First-principles data

compound  system  functional  remark  result
amorphous In-Ga-Zn oxide (In:Ga:Zn = 1:1:4)  O atom (bonded to 4 Zn; 2.96 Å from the defect) at interstitial H (charge +1; as a hydroxyl; nearest metals Zn at 2.5 Å, Zn at 2.5 Å, Zn at 2.6 Å, Zn at 2.7 Å and Ga at 3.2 Å)  HSE06 on r2SCAN geometries  such values missed their lab check; a learned potential made the glass; the sign means little, as η is near 1  NQCC C_Q for ¹⁷O 3.31 MHz
vacant O site in amorphous In2O3  -  hybrid DFT (HSE06)  a learned potential made the glass; not checked against measurements; the RPA puts such levels lower in energy; some of its traps are shallow in r2SCAN, and may ionise in a larger cell  σ[ε(+2/0)] over samples, each charge at its lowest-energy site 0.11 eV
substitutional F on the O site in amorphous In-Ga-O (In:Ga = 1:5)  site average, E_F at the conduction-band edge, referenced to ½F2 and ½O2  HSE06 (relaxed in HSE06)  a learned potential made the glass; not checked against measurements; some of its traps are shallow in r2SCAN, and may ionise in a larger cell  formation energy in charge state -1 0.62 eV
methylated amorphous SiO2 (a model of SiOCH), with 2.8 Si-CH3 and 1.4 OH per nm²  reaction C-H* + RuO4 → C-(RuO4·H)* at a full inhibitor layer of (dimethylamino)dimethyl(octyl)silane (bound by SiMe2(nOct)(NMe2) + H* → SiC10H23* + C2H7N; 0.7 per nm²), 1.45 nm² cell  HSE06-D3(BJ)//r2SCAN+rVV10  not checked against measurements; one patch of a glass that a learned potential made; the slab may have a lower form  reaction energy from the separated reactants to the adsorbed products -1.65 eV
Si  substitutional Mg atom, net spin moment: 1 μB for charge -1, 0 μB for charge -2  hybrid DFT (HSE06)  such barriers missed their lab check, and real ones can be far lower  classical activation energy for electron capture at charge -1, from the CC diagram 0.06 eV; electron capture barrier from Marcus theory (initial charge state -1) 0.06 eV; ΔE_b for h⁺ capture (Marcus), initial charge state -2 0.63 eV
H2 adsorbed on (0001)-oriented Ru precovered with ethylbenzene at 1.3 × 10¹⁴ molecules/cm²  1.59 nm² cell, PhEt: ethylbenzene  RPBE//rev-vdW-DF2  the same calculation in rev-vdW-DF2 missed its lab check on clean surfaces; it may split as it lands; the clean surface's cell may differ in width  shift in adsorption energy vs. the clean surface (positive if weaker) 0.04 eV
ClF3 adsorption on Ge(100)-2×1 with a single H on each atom of every dimer  molecular adsorbate, areal density 0.78 nm⁻²  RPBE-D3//r2SCAN+rVV10  not checked against measurements; at best metastable, as a reacted form is lower in r2SCAN+rVV10  adsorbate binding energy E_b (more negative = stronger binding) -0.58 eV
pristine Co(0001)  surface Co atom (bonded to H and 9 Co; level with the adsorbate-free surface's top heavy atom; one of 2 alike) beside reacted SiH4 (split into SiH3 (on Co) and H (on Co)), coverage 1.19 × 10¹⁴ cm⁻²  RPBE ΔSCF on r2SCAN+rVV10 geometries  its lab check passed, but had no case like this; other products may be lower; about the mean of a spin-split line  E_B(Co 2p3/2) − E_B(substrate Co 2p3/2) -0.14 eV
Ba-doped polar orthorhombic HfO2 (Pca2₁) with Ba on 3.12% of cation sites and charge-compensating vacancies on 1.56% of O sites  (111)-oriented film, ε = -1% (biaxial), one Hf31BaO63 special quasirandom structure, monodomain, x1 along the long cell axis, x3 along P referenced to fluorite  r2SCAN+rVV10  -  e33^clamped-ion 0.58 C/m2; e33 − e33^(0), with e33^(0) the clamped-ion term -2.21 C/m2; clamped-ion C33 449 GPa
second transition state in the aqueous cleavage of the Si-H bond of SiH(SiH3)2-H (a cluster model of silicon) by HF2⁻ with NH4⁺  3 further explicit waters, etchant at 1 mol/L, its parts already together, associative path; at this point: Si-H breaks and H transfer  B3LYP-D4/C-PCM  -  Si(central)–H(leaving) bond length 1.848 angstrom; magnitude of the imaginary vibrational frequency 244 cm⁻¹
wurtzite AlN co-doped with Ca (8.33% of cation sites) and Ti (8.33% of cation sites)  (0001) film, in-plane biaxial strain -2%, a single quasi-random Al40Ca4Ti4N48 configuration  r2SCAN+rVV10  this method missed its lab check  ε_xx^∞ (x ⊥ c) 4.68; ε_∞ parallel to c 4.99
Rh(Me-amd)(CO)2-based thermal ALD of rhodium on rhodium (111) with CH3OH as the second reactant  doses: 10 Pa for 2 s then 100 Pa for 10 s, with 5 s purges, Me-amd: N,N'-dimethylacetamidinate  a mean-field microkinetic model on r2SCAN+rVV10//rev-vdW-DF2 (worse than guessing on published processes)  this model missed its lab check; the model has no sink for the precursor's carbon, so any that stays limits growth; the slab's lower magnetic state isn't used; unlimited, CVD-like growth from an endless supply of gas, with solid C favoured  net GPC (Rh, 400 °C) 12 atoms/nm²
(0001)-oriented wurtzite Al0.67Sc0.33N between short-circuited titanium-terminated TiN(111) electrodes  thickness = 6 cation planes, lower-concentration cation in ordered zigzag chains, misfit strain applied to the rock-salt TiN electrodes, abrupt interfaces and a single domain assumed  r2SCAN+rVV10  not checked against measurements; the electrode is strained by up to 5.6%; the film is so thin that its interfaces distort its middle  polarisation along the film normal at mid-thickness as a proportion of its bulk value 106 %
gaseous Mo(NtBu)F⁺  triplet, cation of: (tert-butylimido)fluoromolybdenum  ωB97M-V//ωB97X-D3(BJ)  the singlet is spin-contaminated, so the true gap is probably about twice this  ΔE_elec(singlet − triplet) 0.37 eV
an isolated pair of neutral He and Ba atoms  lowest electronic state found, classical scattering by the repulsive part of the potential, by centre-of-mass energy  scalar-relativistic CCSD(T)  not checked against measurements  cross section for momentum transfer at an energy of 100 eV 2.05 Å²; cross section for momentum transfer at an energy of 300 eV 1.01 Å²; cross section for momentum transfer at an energy of 1000 eV 0.395 Å²; cross section for momentum transfer at an energy of 3000 eV 0.148 Å²
freestanding HfO2 membrane with (101) faces and 8 cation layers, derived from the polar oIII polymorph (Pca2_1)  top and bottom surfaces each losing 2 O per 36 Å² cell and gaining 2 F per O lost, polar direction c  one-shot HSE06 on r2SCAN+rVV10 orbitals and geometries  not checked against measurements; includes the effect of the field from its faces' net charge; it may have no barrier to the lower form; only metastable  slab excess energy over the bulk crystal and isolated HF and H2O at 0 K, divided by the combined area of both faces -0.292 J/m2; total energy referenced to the monoclinic (P21/c) bulk crystal and isolated HF and H2O at T = 0 K -11.0 meV per cation; total-energy change per oxygen atom of the bare film replaced by 2 F, with uptake of HF and release of H2O (exothermic if negative) -2.525 eV